Relaxed structures from a DFT study of a Si vacancy near the interface of SiO2 on Si0.5Ge0.5(001) strained to Si

They can include metastable forms and reference structures, such as a clean host or a free molecule. Learned potentials proposed many of the starting structures, and made any amorphous part.

A periodic cell (Ge44H6O69Si88, charge -1, net moment 1 μB), relaxed in r2SCAN:
207
Lattice="10.8886 0 0 0 10.8886 0 0.5626 0.159 30.5215" pbc="T T T"
O 2.86 8.161 0.114
O 8.376 2.669 0.239
Si 4.4 4.141 0.639
Si 1.688 7.088 0.576
Si 3.931 9.322 0.61
Si 1.313 1.246 0.704
Si 7.498 7.348 0.745
Si 9.137 9.099 0.735
Si 7.283 1.544 0.76
Si 9.44 3.786 0.833
Si 2.797 5.396 1.854
Ge 5.617 8.231 1.923
Ge 5.724 2.796 2.049
Si 8.307 5.496 1.985
Ge 0.138 8.23 1.952
Si 2.809 10.878 1.988
Si 8.283 10.82 2.102
Ge 0.105 2.643 2.165
Ge 4.218 1.383 3.347
Ge 4.206 6.765 3.289
Si 1.534 4.088 3.383
Ge 9.712 6.789 3.413
Si 1.49 9.553 3.416
Ge 9.623 1.265 3.544
Si 7.023 4.16 3.467
Si 6.878 9.553 3.463
Si 2.877 8.174 4.726
Si 2.889 2.766 4.77
Si 8.325 2.761 4.844
Ge 0.172 5.397 4.837
Ge 5.557 5.438 4.819
Si 8.305 8.192 4.771
Ge 0.148 10.81 4.913
Ge 5.535 10.894 4.854
Ge 1.554 1.384 6.204
Ge 6.966 1.388 6.232
Si 4.195 4.083 6.217
Si 9.67 4.065 6.241
Ge 1.569 6.816 6.198
Ge 6.979 6.829 6.204
Si 4.16 9.507 6.2
Si 9.611 9.481 6.247
Ge 0.166 2.74 7.646
Ge 5.587 2.772 7.634
Si 2.872 5.42 7.622
Si 8.308 5.412 7.596
Ge 0.146 8.169 7.618
Ge 5.58 8.213 7.618
Si 2.846 10.854 7.603
Si 8.292 10.855 7.624
Ge 9.641 1.34 9.034
Ge 4.187 1.355 8.993
Si 1.553 4.078 9.036
Si 6.989 4.098 9.026
Ge 4.208 6.802 9.037
Ge 9.655 6.766 9.015
Si 1.516 9.528 9.013
Si 6.956 9.54 9.043
Si 2.898 2.742 10.429
Si 8.317 2.759 10.425
Ge 5.611 5.414 10.445
Ge 11.046 5.384 10.433
Si 2.854 8.207 10.416
Si 8.299 8.153 10.391
Ge 11.028 10.834 10.444
Ge 5.561 10.898 10.429
Ge 1.566 1.349 11.822
Ge 6.935 1.419 11.839
Si 4.238 4.068 11.85
Si 9.654 4.073 11.844
Ge 1.546 6.79 11.824
Si 9.621 9.467 11.789
Si 4.176 9.562 11.816
Ge 7.011 6.774 11.865
Si 8.218 10.791 13.121
Ge 11.074 2.746 13.208
Si 2.937 5.431 13.229
Ge 10.907 8.042 13.206
Ge 5.618 8.265 13.167
Si 8.388 5.412 13.301
Si 2.869 10.87 13.284
Ge 5.599 2.81 13.363
Ge 9.603 1.271 14.423
Si 1.455 9.412 14.484
Si 1.572 4.115 14.6
Ge 4.307 6.869 14.61
Si 7.075 9.412 14.62
Ge 4.219 1.366 14.767
Si 7.052 4.137 14.79
Ge 9.404 6.957 14.827
Si 10.796 10.602 15.705
Si 2.78 8.149 15.935
Si 8.369 2.531 16.003
Ge 11.03 5.414 16.018
Si 3.042 3.011 16.122
Ge 5.687 10.778 16.096
Ge 5.926 5.85 16.165
O 9.716 9.622 16.466
O 0.753 0.53 16.818
Si 10.09 3.56 17.193
Si 4.235 4.67 17.335
Si 1.745 6.579 17.349
Si 3.987 9.579 17.308
Si 7.364 0.937 17.482
O 2.279 2.452 17.5
Si 0.756 1.895 17.683
Si 8.67 9.463 17.716
Ge 7.099 7.452 17.84
O 2.998 5.63 17.903
H 3.111 10.602 17.945
O 4.982 3.884 18.564
H 9.669 3.931 18.562
O 0.976 7.324 18.601
O 6.84 1.937 18.717
Si 5.299 8.557 18.915
O 9.67 8.951 18.947
O 0.418 1.367 19.171
Si 6.312 3.354 19.32
O 7.474 4.503 19.345
O 9.606 6.327 19.511
Si 10.543 7.663 19.47
Si 7.991 6.039 19.643
O 5.877 9.865 19.77
O 4.671 7.547 20.065
Si 10.929 1.24 20.71
O 5.832 3.089 20.838
O 11.067 8.095 20.949
O 9.318 1.121 20.984
O 7.748 6.296 21.252
Si 5.611 10.401 21.274
O 0.695 10.748 21.276
O 4.63 0.787 21.351
O 0.6 2.565 21.418
O 3.237 2.971 21.51
Si 4.706 2.358 21.729
Si 4.534 7.666 21.673
Si 10.936 9.398 21.896
O 7.029 10.858 21.884
O 1.571 4.939 22.004
Si 8.592 0.208 22.122
O 3.017 7.26 22.061
O 4.911 9.189 22.106
Si 1.795 3.323 22.172
O 9.352 9.667 22.165
O 5.513 6.663 22.473
Si 7.014 6.108 22.677
Si 2.329 6.058 22.889
O 7.008 4.552 23.147
O 5.205 2.566 23.262
O 0.791 9.126 23.3
O 8.764 0.944 23.547
O 1.672 2.8 23.693
O 3.501 5.24 23.652
O 7.694 6.97 23.877
O 1.359 6.668 24.023
Si 6.222 3.503 24.103
H 2.15 3.243 24.402
Si 0.664 8.048 24.49
O 10.015 7.732 24.779
O 7.219 2.546 24.938
Si 8.115 1.2 24.993
O 5.382 4.366 25.191
Si 3.962 5.121 25.183
Si 8.573 7.208 25.211
O 7.216 10.795 25.424
O 4.073 6.581 25.849
O 1.341 8.627 25.821
O 2.797 4.207 25.855
O 9.346 1.443 26.015
O 8.711 5.798 26.017
O 7.953 8.35 26.191
O 5.442 8.85 26.221
Si 6.897 9.556 26.427
H 2.836 10.599 26.355
O 0.784 2.689 26.68
Si 4.562 7.678 26.934
Si 2.154 9.446 26.95
Si 10.175 2.236 27.145
Si 2.061 3.562 27.14
O 9.373 3.609 27.488
Si 8.982 5.187 27.492
O 3.262 8.41 27.567
O 3.144 2.61 27.864
O 5.295 4.18 27.928
O 6.941 10.182 27.926
O 5.437 6.862 28.037
O 1.653 4.781 28.105
O 1.122 9.978 28.079
O 5.421 1.473 28.238
O 10.207 6.037 28.166
O 7.622 5.356 28.343
O 10.355 1.188 28.373
Si 4.6 2.834 28.529
Si 6.038 5.466 28.609
Si 6.177 0.244 28.992
Si 0.593 5.546 29.051
Si 11.023 10.772 29.084
O 9.914 9.742 29.673
O 1.404 6.745 29.767
H 7.766 7.281 29.834
O 5.098 10.228 29.797
O 7.259 0.921 29.972
O 4.458 3.125 30.115
O 10.907 4.484 30.11
H 2.443 2.286 30.207
O 5.767 5.392 30.21
O 0.932 0.343 30.406

A periodic cell (Ge44H6O69Si88, charge -4), relaxed in r2SCAN:
207
Lattice="10.8886 0 0 0 10.8886 0 0.5626 0.159 30.5215" pbc="T T T"
O 2.875 8.19 0.076
O 8.397 2.69 0.226
Si 1.71 7.137 0.62
Si 3.932 9.343 0.64
Si 1.364 1.298 0.744
Si 4.42 4.16 0.682
Si 7.304 1.586 0.802
Si 7.528 7.404 0.803
Si 9.142 9.146 0.769
Si 9.44 3.794 0.897
Si 2.797 5.41 1.855
Ge 5.626 8.275 1.941
Si 8.318 5.511 2.002
Ge 0.145 8.281 1.973
Si 2.822 10.891 2.009
Ge 5.751 2.835 2.086
Si 8.282 10.834 2.124
Ge 0.094 2.622 2.203
Ge 4.212 6.785 3.298
Ge 4.234 1.406 3.365
Si 1.557 4.075 3.378
Ge 9.728 6.811 3.428
Si 1.517 9.564 3.442
Si 7.068 4.181 3.497
Si 6.906 9.56 3.491
Ge 9.603 1.268 3.597
Si 2.892 8.184 4.73
Si 2.906 2.783 4.774
Ge 0.189 5.383 4.832
Ge 5.575 5.44 4.829
Si 8.326 8.211 4.773
Si 8.328 2.792 4.87
Ge 0.159 10.803 4.936
Ge 5.549 10.895 4.868
Ge 1.581 1.385 6.216
Si 4.215 4.081 6.236
Ge 1.598 6.804 6.202
Ge 7.015 6.834 6.216
Si 4.173 9.502 6.216
Ge 6.986 1.395 6.253
Si 9.687 4.067 6.264
Si 9.627 9.47 6.279
Si 2.89 5.409 7.632
Si 8.324 5.404 7.606
Ge 0.178 8.154 7.635
Ge 5.604 8.216 7.618
Si 2.857 10.839 7.613
Si 8.296 10.844 7.631
Ge 0.182 2.739 7.651
Ge 5.6 2.774 7.654
Ge 4.2 1.34 9.005
Ge 9.654 1.33 9.035
Si 1.568 4.072 9.043
Si 7.016 4.096 9.043
Ge 4.235 6.803 9.04
Ge 9.664 6.759 9.033
Si 1.552 9.509 9.042
Si 6.97 9.534 9.06
Si 2.901 2.727 10.427
Si 8.339 2.751 10.434
Si 8.315 8.157 10.405
Ge 11.018 10.796 10.45
Ge 5.644 5.427 10.462
Ge 11.059 5.368 10.453
Si 2.915 8.204 10.452
Ge 5.563 10.875 10.456
Ge 1.57 1.306 11.806
Ge 6.969 1.391 11.842
Si 4.253 4.06 11.824
Ge 1.568 6.797 11.824
Si 9.619 9.447 11.839
Si 9.67 4.047 11.875
Ge 7.05 6.795 11.905
Si 4.239 9.526 11.909
Ge 11.082 2.677 13.215
Si 2.959 5.423 13.198
Ge 10.932 8.023 13.236
Si 8.222 10.781 13.178
Ge 5.611 2.799 13.317
Si 8.438 5.437 13.32
Ge 5.743 8.293 13.315
Si 2.825 10.821 13.295
Ge 9.629 1.214 14.501
Si 1.597 4.079 14.537
Ge 4.307 6.859 14.602
Si 1.385 9.427 14.585
Ge 4.178 1.368 14.674
Si 7.04 4.162 14.72
Ge 9.471 6.94 14.906
Si 7.143 9.523 14.872
Si 8.312 2.582 15.932
Ge 11.064 5.334 15.94
Si 2.766 8.11 15.939
Si 10.576 10.399 15.891
Si 2.996 2.924 16.023
Ge 5.883 5.778 16.142
Ge 5.527 10.858 16.09
Si 8.74 9.238 17.015
Si 10.059 3.528 17.124
O 0.395 0.296 17.166
O 2.18 2.21 17.288
Si 4.219 4.538 17.259
Si 1.773 6.455 17.286
Si 3.937 9.554 17.329
Si 7.213 1.056 17.371
Si 0.648 1.809 17.668
Ge 7.089 7.388 17.747
O 3.013 5.51 17.849
O 8.166 10.665 17.782
H 3.006 10.483 18.032
O 9.761 8.673 18.297
O 4.938 3.804 18.542
H 9.657 3.945 18.485
O 1.039 7.088 18.608
O 6.83 1.927 18.732
Si 5.33 8.537 18.875
Si 10.502 7.567 19.196
O 0.506 1.7 19.283
Si 6.271 3.329 19.315
O 7.431 4.465 19.372
O 9.559 6.254 19.439
Si 7.94 6.017 19.593
O 5.862 9.852 19.765
O 4.708 7.532 20.057
Si 10.89 1.328 20.734
O 10.898 8.185 20.661
O 5.768 3.077 20.834
O 9.27 1.199 20.97
O 7.75 6.289 21.23
Si 5.576 10.404 21.247
O 0.613 10.767 21.159
O 4.566 0.772 21.344
O 3.178 2.945 21.554
Si 4.66 2.341 21.73
O 0.524 2.524 21.671
Si 4.551 7.659 21.654
Si 10.828 9.396 21.698
O 6.966 10.933 21.879
O 3.035 7.223 22.039
O 9.262 9.688 22.038
Si 8.542 0.248 22.071
O 1.545 4.92 22.098
O 4.896 9.19 22.099
Si 1.775 3.305 22.291
O 5.535 6.687 22.494
Si 7.037 6.115 22.658
Si 2.345 6.059 22.916
O 6.996 4.556 23.132
O 0.706 9.041 23.076
O 5.188 2.558 23.257
O 8.769 0.906 23.531
O 3.518 5.245 23.68
O 1.758 2.812 23.826
O 7.749 6.959 23.861
O 1.394 6.718 24.042
Si 6.218 3.498 24.081
Si 0.667 8.12 24.39
H 2.219 3.306 24.512
O 10.042 7.801 24.797
O 7.235 2.545 24.893
Si 8.145 1.211 24.979
O 5.395 4.345 25.192
Si 3.997 5.14 25.209
Si 8.604 7.236 25.208
O 7.249 10.82 25.455
O 1.403 8.855 25.611
O 4.158 6.616 25.817
O 2.821 4.276 25.918
O 9.39 1.507 25.966
O 8.77 5.838 26.02
O 7.948 8.367 26.178
O 5.449 8.904 26.269
H 2.921 10.688 26.412
Si 6.917 9.589 26.466
O 0.801 2.753 26.71
Si 4.561 7.713 26.941
Si 2.159 9.526 26.879
Si 10.185 2.281 27.143
Si 2.08 3.612 27.201
O 9.359 3.641 27.477
Si 8.996 5.227 27.511
O 3.2 8.409 27.475
O 3.165 2.645 27.896
O 5.304 4.214 27.931
O 1.068 10.004 27.966
O 6.976 10.213 27.959
O 5.402 6.895 28.064
O 5.441 1.488 28.224
O 1.666 4.821 28.163
O 10.223 6.053 28.197
O 10.341 1.212 28.343
O 7.611 5.418 28.308
Si 4.636 2.855 28.55
Si 6.034 5.502 28.636
Si 6.193 0.275 29.031
Si 0.598 5.577 29.123
Si 11.066 10.819 29.06
O 9.988 9.808 29.706
O 1.402 6.79 29.808
O 5.107 10.255 29.81
H 7.766 7.297 29.9
O 7.257 0.986 29.993
O 4.54 3.131 30.129
O 10.908 4.507 30.158
O 5.78 5.413 30.226
O 1.1 0.445 30.258
H 2.519 2.446 30.365

A periodic cell (Ge44H6O69Si88, charge -3, net moment 1 μB), relaxed in r2SCAN:
207
Lattice="10.8886 0 0 0 10.8886 0 0.5626 0.159 30.5215" pbc="T T T"
O 2.875 8.18 0.096
O 8.391 2.684 0.237
Si 1.706 7.12 0.608
Si 3.938 9.338 0.631
Si 1.35 1.279 0.727
Si 4.422 4.158 0.666
Si 7.299 1.571 0.792
Si 7.527 7.387 0.787
Si 9.149 9.134 0.759
Si 9.444 3.792 0.878
Si 2.805 5.406 1.858
Ge 5.63 8.26 1.938
Si 8.32 5.508 2.003
Ge 0.149 8.264 1.971
Si 2.822 10.888 2.004
Ge 5.746 2.824 2.077
Si 8.288 10.832 2.122
Ge 0.102 2.627 2.191
Ge 4.216 6.779 3.299
Ge 4.233 1.399 3.362
Si 1.554 4.079 3.384
Ge 9.73 6.805 3.428
Si 1.512 9.563 3.438
Si 7.056 4.176 3.492
Si 6.902 9.559 3.487
Ge 9.616 1.268 3.583
Si 2.892 8.182 4.736
Si 2.905 2.777 4.779
Ge 0.191 5.39 4.838
Ge 5.573 5.443 4.831
Si 8.326 8.205 4.781
Si 8.332 2.781 4.867
Ge 0.161 10.808 4.935
Ge 5.549 10.899 4.867
Ge 1.575 1.387 6.218
Si 4.213 4.084 6.236
Ge 1.593 6.81 6.207
Ge 7.005 6.835 6.217
Si 4.175 9.508 6.216
Ge 6.981 1.396 6.252
Si 9.687 4.069 6.26
Si 9.631 9.475 6.279
Si 2.891 5.417 7.638
Si 8.326 5.412 7.61
Ge 0.176 8.158 7.644
Ge 5.602 8.218 7.625
Si 2.858 10.848 7.619
Si 8.299 10.852 7.638
Ge 0.181 2.741 7.657
Ge 5.601 2.776 7.659
Ge 4.2 1.347 9.012
Ge 9.655 1.335 9.043
Si 1.564 4.079 9.049
Si 7.013 4.105 9.047
Ge 4.236 6.806 9.048
Ge 9.666 6.762 9.04
Si 1.547 9.519 9.048
Si 6.966 9.542 9.064
Si 2.9 2.733 10.434
Si 8.338 2.757 10.44
Si 8.313 8.162 10.409
Ge 5.645 5.436 10.47
Ge 11.059 5.374 10.462
Si 2.913 8.21 10.456
Ge 11.019 10.807 10.459
Ge 5.563 10.886 10.463
Ge 1.569 1.316 11.814
Ge 6.966 1.403 11.847
Si 4.252 4.069 11.829
Ge 1.566 6.805 11.828
Si 9.616 9.455 11.841
Si 9.669 4.052 11.881
Ge 7.048 6.804 11.912
Si 4.237 9.534 11.911
Ge 11.08 2.683 13.225
Si 2.959 5.434 13.204
Ge 10.927 8.029 13.238
Si 8.216 10.789 13.18
Ge 5.609 2.808 13.324
Si 8.439 5.444 13.324
Ge 5.74 8.302 13.317
Si 2.825 10.829 13.301
Ge 9.624 1.218 14.505
Si 1.597 4.088 14.542
Ge 4.309 6.867 14.606
Si 1.383 9.43 14.585
Ge 4.18 1.373 14.681
Si 7.041 4.17 14.726
Ge 9.471 6.944 14.91
Si 7.145 9.524 14.871
Si 8.312 2.588 15.937
Ge 11.064 5.34 15.946
Si 2.767 8.117 15.94
Si 10.574 10.401 15.893
Si 2.999 2.933 16.027
Ge 5.887 5.79 16.146
Ge 5.531 10.86 16.092
Si 8.748 9.243 17.042
Si 10.062 3.532 17.128
O 0.406 0.303 17.153
O 2.183 2.22 17.29
Si 4.223 4.547 17.263
Si 1.775 6.464 17.29
Si 3.939 9.56 17.33
Si 7.213 1.062 17.376
Si 0.652 1.813 17.67
O 3.015 5.518 17.846
Ge 7.095 7.396 17.754
O 8.169 10.673 17.787
H 3.007 10.494 18.024
O 9.768 8.686 18.317
O 4.942 3.811 18.54
H 9.657 3.95 18.487
O 1.043 7.099 18.608
O 6.827 1.932 18.732
Si 5.332 8.545 18.878
Si 10.51 7.572 19.209
O 0.503 1.693 19.279
Si 6.272 3.336 19.318
O 7.434 4.47 19.363
O 9.565 6.257 19.435
Si 7.948 6.018 19.594
O 5.864 9.861 19.762
O 4.713 7.535 20.052
Si 10.889 1.326 20.735
O 10.907 8.18 20.675
O 5.769 3.086 20.836
O 9.269 1.197 20.968
O 7.752 6.29 21.225
Si 5.576 10.409 21.247
O 0.615 10.767 21.16
O 4.568 0.778 21.34
O 3.178 2.95 21.549
Si 4.659 2.346 21.729
O 0.523 2.528 21.662
Si 4.551 7.662 21.65
Si 10.832 9.398 21.706
O 6.967 10.933 21.881
O 3.035 7.223 22.032
O 9.264 9.686 22.038
Si 8.543 0.245 22.07
O 1.543 4.922 22.094
O 4.894 9.192 22.093
Si 1.773 3.308 22.284
O 5.537 6.69 22.488
Si 7.037 6.115 22.653
Si 2.346 6.06 22.91
O 6.998 4.557 23.129
O 0.706 9.049 23.088
O 5.186 2.561 23.257
O 8.773 0.903 23.531
O 3.521 5.245 23.673
O 1.754 2.81 23.819
O 7.751 6.96 23.855
O 1.401 6.72 24.041
Si 6.22 3.499 24.077
Si 0.669 8.117 24.393
H 2.232 3.295 24.497
O 10.046 7.791 24.802
O 7.236 2.544 24.892
Si 8.142 1.208 24.974
O 5.399 4.348 25.191
Si 3.999 5.137 25.199
Si 8.604 7.231 25.201
O 7.244 10.817 25.45
O 1.4 8.846 25.623
O 4.151 6.609 25.821
O 2.826 4.266 25.91
O 9.382 1.495 25.974
O 8.763 5.83 26.015
O 7.947 8.359 26.175
O 5.446 8.899 26.265
H 2.914 10.688 26.425
Si 6.915 9.581 26.453
O 0.8 2.741 26.707
Si 4.559 7.708 26.936
Si 2.159 9.518 26.884
Si 10.184 2.272 27.14
Si 2.081 3.602 27.185
O 9.363 3.635 27.483
Si 8.995 5.22 27.5
O 3.204 8.406 27.485
O 3.163 2.636 27.89
O 5.305 4.207 27.931
O 1.072 9.989 27.984
O 6.975 10.204 27.951
O 5.403 6.891 28.063
O 5.441 1.485 28.232
O 1.669 4.811 28.154
O 10.22 6.049 28.19
O 10.345 1.208 28.35
O 7.615 5.412 28.312
Si 4.63 2.851 28.543
Si 6.036 5.499 28.624
Si 6.194 0.264 29.018
Si 0.598 5.569 29.102
Si 11.053 10.804 29.057
O 9.966 9.791 29.697
O 1.402 6.777 29.801
O 5.109 10.245 29.806
H 7.779 7.293 29.88
O 7.261 0.961 29.993
O 4.522 3.131 30.126
O 10.91 4.501 30.146
O 5.785 5.41 30.221
O 1.058 0.407 30.293
H 2.504 2.4 30.32

A periodic cell (Ge44H6O69Si88, charge -2), relaxed in r2SCAN:
207
Lattice="10.8886 0 0 0 10.8886 0 0.5626 0.159 30.5215" pbc="T T T"
O 2.888 8.169 0.116
O 8.39 2.681 0.254
Si 4.444 4.155 0.643
Si 1.717 7.103 0.602
Si 3.963 9.329 0.617
Si 1.353 1.251 0.696
Si 7.303 1.553 0.784
Si 7.543 7.365 0.765
Si 9.185 9.123 0.755
Si 9.457 3.788 0.865
Si 2.825 5.395 1.862
Ge 5.647 8.235 1.938
Si 8.337 5.509 2.014
Ge 0.176 8.247 1.985
Si 2.838 10.885 1.999
Ge 5.751 2.812 2.073
Si 8.306 10.829 2.127
Ge 0.112 2.611 2.179
Ge 4.23 6.766 3.309
Ge 4.243 1.39 3.366
Si 1.556 4.073 3.385
Ge 9.745 6.801 3.442
Si 1.527 9.567 3.446
Si 7.049 4.174 3.496
Si 6.905 9.555 3.489
Ge 9.636 1.262 3.587
Si 2.911 2.766 4.792
Si 2.905 8.178 4.754
Si 8.334 8.199 4.806
Si 8.342 2.772 4.877
Ge 0.204 5.392 4.853
Ge 5.578 5.443 4.851
Ge 0.175 10.81 4.949
Ge 5.559 10.9 4.878
Ge 1.578 1.39 6.237
Si 4.216 4.08 6.248
Ge 1.597 6.814 6.224
Ge 7.005 6.834 6.235
Si 4.186 9.511 6.23
Ge 6.982 1.4 6.265
Si 9.694 4.071 6.269
Si 9.642 9.482 6.294
Si 8.332 5.413 7.631
Ge 5.614 8.224 7.648
Si 2.863 10.851 7.636
Ge 0.188 2.75 7.679
Ge 5.598 2.77 7.682
Si 2.896 5.419 7.656
Ge 0.173 8.153 7.667
Si 8.322 10.877 7.655
Ge 4.191 1.349 9.04
Ge 9.67 1.354 9.082
Si 1.563 4.09 9.076
Si 7.018 4.098 9.067
Ge 4.242 6.806 9.059
Ge 9.671 6.753 9.072
Si 1.543 9.52 9.06
Si 6.988 9.565 9.066
Si 8.334 8.192 10.418
Si 2.876 2.731 10.466
Si 8.344 2.769 10.485
Ge 5.645 5.426 10.479
Ge 11.064 5.376 10.51
Si 2.904 8.2 10.457
Ge 11.04 10.823 10.487
Ge 5.577 10.889 10.466
Si 4.239 4.069 11.839
Ge 1.576 1.308 11.884
Ge 6.973 1.394 11.868
Ge 1.564 6.821 11.87
Ge 7.026 6.851 11.88
Si 4.215 9.546 11.876
Si 9.639 9.47 11.869
Si 9.685 4.053 11.95
Si 2.947 5.425 13.227
Si 8.204 10.759 13.204
Ge 11.039 2.613 13.328
Ge 5.601 2.805 13.317
Si 8.409 5.522 13.302
Ge 11.093 8.225 13.298
Ge 5.65 8.277 13.277
Si 2.841 10.779 13.334
Ge 9.49 1.208 14.63
Si 1.632 4.023 14.554
Si 6.973 4.292 14.643
Ge 4.219 6.908 14.644
Ge 4.25 1.3 14.685
Ge 9.748 6.857 14.81
Si 7.126 9.384 14.802
Si 1.299 9.711 14.776
Si 8.215 2.794 15.863
Si 2.995 2.799 16.031
Ge 11.172 5.288 16.012
Si 2.698 8.212 15.967
Ge 5.805 5.774 16.112
Ge 5.65 10.805 16.104
Si 8.941 8.368 16.532
Si 9.722 10.627 16.536
Si 10.027 3.52 17.114
O 2.09 2.029 17.191
Si 4.226 4.446 17.233
Si 7.229 1.255 17.311
Si 1.853 6.463 17.345
Si 4.014 9.55 17.346
O 11.054 0.207 17.39
O 8.509 0.274 17.599
Si 0.573 1.751 17.706
Ge 7.1 7.24 17.747
O 3.081 5.475 17.795
O 9.964 8.168 17.939
H 3.158 10.519 18.09
H 9.622 3.946 18.466
O 4.95 3.81 18.55
O 6.772 1.912 18.75
O 1.187 6.854 18.788
Si 5.417 8.523 18.871
Si 10.59 7.352 19.171
O 0.531 1.838 19.329
Si 6.245 3.31 19.36
O 7.444 4.397 19.431
O 9.615 6.093 19.535
Si 7.991 5.925 19.633
O 5.966 9.822 19.766
O 4.811 7.49 20.031
O 10.813 8.23 20.522
Si 10.873 1.35 20.741
O 5.719 3.072 20.863
O 9.25 1.206 20.953
O 0.588 10.764 21.086
O 7.739 6.276 21.232
Si 5.601 10.383 21.236
O 4.569 0.736 21.308
O 3.14 2.874 21.593
Si 4.58 7.625 21.624
Si 10.799 9.392 21.613
Si 4.631 2.293 21.749
O 0.482 2.487 21.757
O 6.958 10.944 21.91
O 3.058 7.17 21.967
O 9.246 9.686 22.001
Si 8.54 0.25 22.063
O 1.54 4.888 22.1
O 4.901 9.162 22.059
Si 1.75 3.275 22.331
O 5.54 6.67 22.508
Si 7.035 6.084 22.662
Si 2.365 6.034 22.88
O 0.692 8.986 22.971
O 6.988 4.522 23.124
O 5.18 2.504 23.272
O 8.802 0.89 23.528
O 3.532 5.218 23.656
O 1.741 2.816 23.877
O 7.764 6.926 23.856
O 1.441 6.726 24.013
Si 6.216 3.458 24.072
Si 0.681 8.117 24.32
H 2.241 3.312 24.53
O 10.068 7.785 24.771
O 7.245 2.52 24.889
Si 8.164 1.194 24.966
O 5.398 4.31 25.188
Si 4.014 5.125 25.18
Si 8.632 7.216 25.184
O 7.274 10.798 25.446
O 1.411 8.898 25.527
O 4.19 6.601 25.785
O 2.835 4.284 25.92
O 9.397 1.489 25.976
O 8.806 5.817 26.002
O 7.967 8.335 26.168
O 5.463 8.896 26.264
Si 6.94 9.562 26.441
H 2.911 10.705 26.428
O 0.81 2.744 26.725
Si 2.15 9.517 26.825
Si 4.562 7.702 26.906
Si 10.193 2.266 27.141
Si 2.098 3.6 27.184
O 3.187 8.392 27.424
O 9.368 3.626 27.499
Si 9.009 5.213 27.489
O 3.182 2.627 27.881
O 5.328 4.197 27.925
O 1.046 9.95 27.936
O 7 10.185 27.945
O 5.385 6.887 28.057
O 5.465 1.477 28.232
O 1.698 4.801 28.173
O 10.232 6.04 28.192
O 7.625 5.43 28.293
O 10.355 1.197 28.355
Si 4.648 2.842 28.529
Si 6.045 5.502 28.602
Si 6.215 0.247 28.999
Si 11.063 10.778 29.025
Si 0.612 5.561 29.093
O 9.976 9.777 29.699
O 1.405 6.774 29.805
O 5.127 10.229 29.793
H 7.816 7.292 29.852
O 7.279 0.928 29.994
O 4.532 3.127 30.116
O 10.924 4.495 30.145
O 5.805 5.409 30.206
O 1.098 0.357 30.258
H 2.508 2.385 30.302
